Computed values

Within rev-vdW-DF2, the elementary step CH₃CH₂OH* → CH₂CH₂OH* + H* on the Rh(111) surface precovered by 2.5 Me-amd nm⁻² (1.57 nm² cell, Me-amd: N,N'-dimethylacetamidinate) (remark: this method missed its lab check on clean surfaces' barriers; it binds differently on the clean surface; the clean surface's cell may differ in width) is found to have an energy of the transition state less that on the clean surface, both relative to the gas of 0.17 eV.

Within r²SCAN+rVV10, a C atom (bonded to 2 F, and to 3 Mo of the surface) of intact adsorbed CF2 on bare Mo(110) slab (adsorbate coverage of 0.89 per nm²) (remark: at best metastable, as a reacted form is lower) is found to have a bond length C-F of 1.41 Å, a shortest bond length C-Mo (to the surface) of 2.06 Å, a longest bond length C-Mo (to the surface) of 2.41 Å and a height above the adsorbate-free surface's top heavy atom of 1.6 Å.

Within harmonic transition-state theory on r²SCAN+rVV10//rev-vdW-DF2, the reaction AlH(CH3)2* → Al(CH3)2* + H* on Al-terminated RuAl(100) precovered with 2.5 Me-amd per nm² (1.61 nm² cell, Me-amd: N,N'-dimethylacetamidinate) (remark: the same calculation in rev-vdW-DF2 missed its lab check on clean surfaces' barriers) is found to have a log10 of the forward rate constant in s⁻¹ (200 °C) of 1.8, a log10 of the forward rate constant in s⁻¹ (300 °C) of 3.9, a log10 of the forward rate constant in s⁻¹ (400 °C) of 5.3, a log10 of the backward rate constant in s⁻¹ (300 °C, per site at unit coverages) of 9.6 and a log10 of the reaction probability per collision from the gas (300 °C, if the layer doesn't block it) of 0.0.

Within DFT-r2SCAN, Ag interstitial in a-Zr₄₁Si₁₁N₄₈ (starting positions at the largest voids, after relaxation, mean over sites) (remark: not checked against measurements; a learned potential made the glass) is found to have a solution energy (against bulk Ag) of 1.18 eV.

Within transition-state theory on HSE06-D3(BJ)//r²SCAN+rVV10 with a ωB97M-V cluster correction, the etch step (*O)2SiCl2 + Cl2(g) → (*O)SiCl3 + *OCl (Cl2 breaking the Si-O back bond; once the site has reacted with 1 HCl) on hydroxylated α-cristobalite SiO₂(101) (4.9 OH/nm², single silanols) (simulation box with 1.63 nm² in-plane area) (remark: r2SCAN+rVV10 missed its lab check on barriers; a lower path may exist; this method's largest rise lies between other states) is found to have a log10 of the rate of crossing the barrier in s⁻¹ (from the gas at 1 Torr, per free site, 25 °C) of -50.2, a log10 of the rate of crossing the barrier in s⁻¹ (from the gas at 1 Torr, per free site, 250 °C) of -27.9, a log10 of the rate of crossing the barrier in s⁻¹ (from the gas at 1 Torr, per free site, 600 °C) of -15.9, a log10 of the rate constant of crossing the barrier in s⁻¹ (from the adsorbed state, 25 °C) of -45.4, a log10 of the rate constant of crossing the barrier in s⁻¹ (from the adsorbed state, 250 °C) of -21.0 and a log10 of the rate constant of crossing the barrier in s⁻¹ (from the adsorbed state, 600 °C) of -8.0.

Within DD-RSH-CAM, C incorporated on the Al sublattice in Al₇BN₈ (Cm) (alloy with ordered site occupancy, 4b crystallographic site with 4 adjacent nitrogen atoms, 1.90 Å away on average) (remark: a charge may not be stable; the carriers may be the host's own; a further charge may be stable; this method missed its lab check) is found to have a lowest stable charge of -5 e.

An ordered monolayer of the carboxylic acid C12H24O2 (R-COOH → RCOO* + ½ H2, R = undecyl) on adsorbate-free Ni(111) surface (coverage 4.81 molecules nm⁻², 1 per surface cell) was studied in BEEF-vdW on rev-vdW-DF2 geometries (remark: not checked against measurements), where its reaction energy per molecule (from the uncoated surface and the gas, negative if favourable) equals -1.26 eV and its work function of the uncoated surface equals 5.28 eV.

Within ωB97M-V/C-PCM//B3LYP-D4, the aqueous cleavage of the In-O bond of InCl2(H2O)-OIn(OH)2(H2O) (a cluster model of In2O3) by HF with H3O⁺ (3 further explicit waters, etchant at 1 mol/L, its parts already together, a path on which the metal first binds the new group) (remark: this method missed its lab check; the metal has fewer neighbors than in many solids, so may react far more easily than its film; the metal may hold too few waters; ωB97M-V's barriers on metals are below measured ones; forms with a further bridge, which can be much lower, were left out) is found to have a Gibbs energy barrier at 25 °C (largest rise from the reactants or any minimum reached first) of 50.2 kJ/mol and a log10 of the Eyring rate per bond in s⁻¹ (25 °C, 1 mol/L of preassociated etchant) of 4.0.

P-4m2 InAlP₂ with 3.4×10²⁰ Ge atoms/cm³ occupying 3.12% of the In positions (ordered alloy, periodically repeated neutral dopants, lattice constants fixed at the undoped r2SCAN values, no SOC) was studied in TASK on r²SCAN geometries (remark: not checked against measurements), where its magnetic moment per dopant equals 0.93 μB, its magnetic moment on Ge equals 0.19 μB and its magnetic moment on Ge's neighbors equals 0.27 μB.

Within HSE06 on r²SCAN+rVV10 geometries, an unsupported (100) nanosheet comprising 8 cationic layers of t-Hf₀.₅Zr₀.₅O₂ (P42/nmc) (hkl relative to a 3.6 Å × 3.6 Å × 5.2 Å cell, alternating Hf and Zr cation planes, each surface covered with 1 HF per 37 Å² cell) (remark: not checked against measurements; the bare film is only metastable; it may have no barrier to the lower form; sensitive to the arrangement of H; only metastable) is found to have a change in ionisation energy from the bare film (from the bulk band edge, mean of both faces) of 0.45 eV.

The etch step (*Si)2(*SiH)Si• + HCl(g) → (*Si)2(*SiH)SiCl + H(g) (the dangling bond taking Cl from HCl) on H-terminated Si(100)-(2×1) (one H per dimer atom) (simulation box with 1.18 nm² in-plane area) was studied in HSE06-D3(BJ)//r²SCAN+rVV10 (remark: its k-points omit Γ, so the gap may be too wide), where its calculated gap of the thin slab with its surface states (before the step) equals 1.47 eV, its highest occupied level of the slab (before the step, relative to vacuum) equals -5.29 eV, its lowest unoccupied level of the slab (before the step, relative to vacuum) equals -3.82 eV, its calculated gap of the thin slab with its surface states (at the transition state) equals 1.92 eV, its calculated gap of the thin slab with its surface states (after the step, with any gaseous product gone) equals 2.10 eV and its highest occupied level of the slab (after the step, with any gaseous product gone, relative to vacuum) equals -5.71 eV.

Within HSE06-D3(BJ)//r²SCAN+rVV10, the etch step (*Ge)(*GeCl)(*Si)SiCl → the surface without it + SiCl2(g) (SiCl2 leaving, with its neighbour's Cl; once the site has reacted with 1 Cl2) on bare Si₀.₅Ge₀.₅(100) in the p(2×2) buckled-dimer reconstruction (simulation box with 1.22 nm² in-plane area) (remark: for the first to leave a perfect terrace; its k-points omit Γ, so the gap may be too wide; one random arrangement of the alloy) is found to have a calculated gap of the thin slab with its surface states (after the step, with any gaseous product gone) of 0.71 eV, a highest occupied level of the slab (after the step, with any gaseous product gone, relative to vacuum) of -5.04 eV and a lowest unoccupied level of the slab (after the step, with any gaseous product gone, relative to vacuum) of -4.33 eV.

a free-standing (0001) film of 2 cation layers cut from wurtzite (P63mc) AlN (2×2 cell, with 3 × (OH⁻ added on the positive face and H⁺ added on the negative face) per 33 Å² cell) was studied in HSE06 on r²SCAN+rVV10 geometries (remark: not checked against measurements; it may have no barrier to the lower form; only metastable), where its surface energy (mean of both faces, relative to the crystal and free H2O at 0 K) equals 0.11 J/m2 and its energy relative to the bulk wurtzite (P63mc) phase and free H2O at 0 K equals 55.2 meV per cation.

an Si2=N• dangling bond near the Si₃N₄/polar Al₀.₂₅Ga₀.₇₅N interfaces (5.3 Å deep in a-Si₃N₄ beyond interface no. 1 (metal-polar Al₀.₂₅Ga₀.₇₅N(0001))) was studied in DFT-r2SCAN (remark: one site in one model; shallow levels aren't counted), where its stable charge with the Fermi level at the VBM of Al0.25Ga0.75N equals 1 e and its stable charge with the Fermi level at the CBM of Al0.25Ga0.75N equals -1 e.

Ti incorporated on the Hf sublattice complexed with Ca incorporated on the Hf sublattice in monoclinic HfO₂ (P2₁/c) (charge -1, spin 1/2, about C1 symmetry, nucleus: Hf with 7 O at 1.98 to 2.30 Å, 2.18 Å from the atom with the most spin) was studied in PBEsol on HSE06 geometries (remark: this charge is never the stable one; the isotropic part lacks core polarization), where its isotropic ¹⁷⁷Hf hyperfine coupling a equals -14.5 MHz and its axial ¹⁷⁷Hf hyperfine coupling b (A∥ = a + 2b) equals 0.67 MHz.

A missing As atom complexed with C incorporated on the As sublattice in AlAs (charge 0, Cs symmetry, local vibrational mode: the 2nd highest of 11 found about its light atoms) was studied in DFT-r2SCAN (remark: the defect has a further local mode, which wasn't calculated), where its harmonic wavenumber equals 606 cm-1, its harmonic wavenumber (64-site cell, one k-point) equals 608 cm-1 and its harmonic wavenumber (¹³C in place of ¹²C at the defect's C) equals 586 cm-1.